Cu diffusion along the Σ5 (210)[001] symmetric tilt grain boundary in fcc Al; PBEsol (remark: the same calculation in r2SCAN missed its lab check); migration energy of the Cu–vacancy pair on Al sites along [001] 0.85 eV; migration energy of the Cu–vacancy pair on Al sites along [1-20] 0.94 eV; diffusion barrier of the Cu interstitial or interstitialcy along [001] 0.77 eV; diffusion barrier of the Cu interstitial or interstitialcy along [1-20] 1.06 eV